{"compound": "SnSiC", "space_group": "Imm2", "system": "on the lattice of GeSiC", "method": "HSE06", "calculated band gap [eV]": 0.00}
{"compound": "gallium(III) antimonide", "method": "PET-OMAD-S (machine-learned potential)", "bulk modulus [GPa]": 48, "experimental value": "bulk modulus = 56.1 GPa (4-coordinated)"}